compound & theory & remark & reaction energy for separately adsorbed reactants and products [eV] \\
\hline
elementary step HCHO* + * → CH2* + O* on Ru(10-11) & optB88-vdW//rev-vdW-DF2 & not checked against measurements & -0.86 \\